Simulation summary

- caesium tungstate (Cs₂WO₄) (I4̄2m): DFT (PBEsol) formation energy -2.19 eV/atom
- MgZnO₂ (P3̄m1), +1% uniaxial strain along [0001]: DD-r²SCANH theoretical band gap 4.76 eV [measured: Mg0.5Zn0.5O (alloy): band gap = 4.5 eV (film)]
- platinum monosilicide (PtSi) (C2/m): DFT (PBEsol) (remark: without LO-TO splitting) highest optical phonon frequency at Γ 356 1/cm
- In₂Al₄AsSb₅ (P3m1): DFT (PBEsol) bulk modulus B 51 GPa